DFT results

According to PET-OMat-S (machine-learned potential), a P_S center in Nb₅S₄ [I4/m, No. 87] (1 in 12) has a substitution energy of 0.18 eV.
According to DFT-r2SCAN, CsRbCdSnTe₄ [I222, No. 23] has an average volume per atom of 39.1 Å3/atom.
At the PET-MAD-S 1.6 (machine-learned potential) level, Ir₂BiSbSe₂ [P2₁, No. 4] shows a G_VRH of 74.29 GPa, a Young's modulus E in the Hill approximation of 184.9 GPa, a highest phonon frequency at q = 0 for the cell used in the calculation of 222.1 cm⁻¹, an energy relative to the composition-weighted average of IrBiSe and IrSbSe in their P213 forms of 1.774 meV/atom, a ν (Hill average) of 0.244 and a longitudinal sound speed in the polycrystalline material of 4.353 km/s.
At the HISS level, the (0001) Y₂Pt₆P surface [R3̄m, No. 166] (11.3 Å film) (remark: doubtful) shows an E_vac − E_F of 4.73 eV.
At the r²SCAN+SOC level, LaRuSn [C2/m] (remark: doubtful: it includes the strain energy of another functional's geometry) shows a formation enthalpy of -0.63 eV per atom.
According to DFT-r2SCAN, a Fe_Ru⁰ center in RuFe₂Al₃ [P4/mmm, No. 123] (24-atom cell) has an average outward displacement of the defect's nearest neighbors of 0.050 angstrom and a max. displacement of host atoms of 0.101 angstrom.
According to HSE03, the (010) Hg₂Zn₃Se₄Te surface [R3m, No. 160] (6.3 Å film) has a computed bandgap energy of 1.79 eV.
At the optB88-vdW level, Sr₃Au₄Cu₂ [C2/m, No. 12] shows a density of electronic states g(E) within roughly 0.2 eV on either side of the Fermi level of 0.377 states/eV per atom.
At the GW (G0W0@r²SCAN) level, the (110) NaAlSe₂ surface [I4̄2d, No. 122] (9.4 Å film) shows a computed direct gap E_g,dir of 5.093 eV.
According to DFT-PBEsol, a V_N⁰ center in Li₄ZnN₂ [R3̄m, No. 166] (28-atom cell) (remark: doubtful) has a total spin moment per cell of 0.145 μB and a maximum local spin moment of 0.007 μB.
At the HSEsol level, a Ta_Ca center in Sr₂CaAu₂ [P4/mbm, No. 127] (1 in 6) shows a density of electronic states g(E) within roughly 0.4 eV on either side of the Fermi level of 0.544 states/eV per atom.
At the SevenNet-l3i5 (machine-learned potential) level, Al₁₃Ge₂P₁₀Sb₅ [P1, No. 1] (close pair) shows a binding energy E_b of the defect pair (negative for attraction) of 0.287 eV.
According to r²SCAN+D3(BJ), a neutral As vacancy (8-fold site) in TaAs2 [C2/m] (36-atom cell, Ta-rich) has an E_form of 2.46 eV.
At the DFT-r2SCAN level, a Pb_Bi center in TlCu₂BiCl₆ [R3̄, No. 148] (1 in 4) (remark: doubtful: the run may have ended in a false, metastable or unconverged electronic or spin state) shows a total spin moment per cell of 0.938 μB.
According to DFT-HSE06, a neutral La vacancy in MgLaSn [P4/nmm] (24-atom cell, from the pure elements) (remark: doubtful: it includes the strain energy of another functional's geometry) has an E_form of 2.45 eV.
According to GAM, a Mo_Ta center in TaWGe [P31m, No. 157] (1 in 9) (remark: doubtful: it includes the strain energy of another functional's geometry) has a substitution energy of 0.80 eV.
At the r²SCAN+rVV10 level, a V_Si⁰ center (next to 1 Si, 5 Ta and 3 Zr) in Zr₂Ta₃Si₄ [P2₁/c, No. 14] (36-atom cell, from the pure elements) shows an E_form of 2.94 eV.
At the DFT-HSE06 level, a V_Ir⁰ center in WMoIr₃Co₃ [P6̄m2, No. 187] (24-atom cell) (remark: doubtful) shows a total spin moment per cell of 13.84 μB.
At the PET-OMat-S (machine-learned potential) level, Sn₃Ge₄Se₂Te₅ [Cm, No. 8] (remark: doubtful: the cell is unstable against strain in DFT) shows a G_VRH of 16.19 GPa, a Young's modulus E in the Hill approximation of 41.15 GPa and a ν (Hill average) of 0.271.
At the vdW-DF2 level, RbSe [P6̄2m, No. 189] shows a formation enthalpy of -1.05 eV per atom.
At the DFT-PBEsol level, a Mg_Sc⁰ center (site 1 of 2) in Mg₃Sc₂SiO₈ [Cm, No. 8] (28-atom cell) shows a total spin moment per cell of 1 μB and a maximum local spin moment of 0.139 μB.
At the BEEF-vdW level, NbW₃S₆Se₂ [Imm2, No. 44] (remark: doubtful) shows a density of electronic states g(E) within roughly 0.4 eV on either side of the Fermi level of 0.283 states/eV per atom.
At the r²SCAN+D3(BJ) level, a V_O⁰ center (site 1 of 3) in KH₃Cu₂P₂O₈F₂ [C2/m, No. 12] (36-atom cell) (remark: doubtful: the run may have ended in a false, metastable or unconverged electronic or spin state) shows a computed largest spacing between adjacent energy levels near the Fermi level of 3.092 eV and a computed highest occupied to lowest unoccupied eigenvalue gap of 0.769 eV.
At the r²SCAN0 level, SnS2 [I41/amd] shows a computed largest spacing between adjacent energy levels near the Fermi level of 2.911 eV and a computed highest occupied to lowest unoccupied eigenvalue gap of 2.911 eV. In experiments on SnS2 (hexagonal, P-3m1), the band gap is 2.3 eV.